DFT results

Calculations on trigonal CsK₂O₈P₂Sc in P-3m1 (-2.4% uniaxial strain along [11-20]) with HSEsol yield a computed E_gap of 6.40 eV.